[r2SCAN] KGdZr4S6 (P-3m1, No. 164): theoretical band gap Eg = 0.00 eV
[r2SCAN+U] Sr5Co2Fe2O11 (C2/m): theoretical band gap Eg = 1.32 eV